{"compound": "C3 Si7", "space_group": "R3m, rhombohedral", "system": "+1.5% biaxial (0001) strain at constant perpendicular cell length", "method": "GFN1-xTB (tight binding)", "density of states within about 0.2 eV of the Fermi energy [states/eV per atom]": 0.097, "strain energy [meV/atom]": 5.667, "mean biaxial stress (tension positive) [GPa]": 3.973}
{"compound": "CsCl-type MgAu", "method": "PW91", "density of states within about 0.2 eV of the Fermi energy [states/eV per atom]": 0.289, "mean Fermi speed [10⁵ m/s]": 13.38}
{"compound": "Ag3 Bi2 In3", "space_group": "Pm, monoclinic", "system": "at a pressure of 6 GPa", "method": "r2SCAN", "density of states within about 0.2 eV of the Fermi energy [states/eV per atom]": 0.340}
{"compound": "MnO", "space_group": "P42/mmc", "method": "PBEsol", "remark": "not the ground state", "density of states within about 0.2 eV of the Fermi energy [states/eV per atom]": 0.539, "mean Fermi speed [10⁵ m/s]": 2.591, "spin polarisation near the Fermi level [%]": -23.35, "max. atomic spin moment m_s [μB]": 3.123, "expt.": "MnO (Fm-3m): ordered moment = 4.79 μB (for Mn)"}